DFT results

compound; symmetry; case; method; interatomic distance of the most elongated Be-O neighbor pair at 17.5% applied shear strain [Å]; interatomic distance of the most elongated Be-O neighbor pair at 21% applied shear strain [Å]; interatomic distance of the most elongated Be-O neighbor pair at 24.5% applied shear strain [Å]; interatomic distance of the most elongated Be-O neighbor pair at 28% applied shear strain [Å]; interatomic distance of the most elongated Be-O neighbor pair at 31.5% applied shear strain [Å]
BeO; P63mc; wurtzite structure, in shear on (0001) along [1-100], other stresses relaxed; r²SCAN; 1.727; 1.748; 1.772; 1.789; 1.762